DFT results

At the r²SCAN level, Zn at the Σ9 (114)[1-10] symmetric tilt grain boundary in bcc W (substituting on the most open W site, one solute atom per 0.85 nm²) (remark: this method missed its lab check) shows an impurity segregation energy with respect to the substitutional position in bulk W (negative = attractive) of -0.63 eV.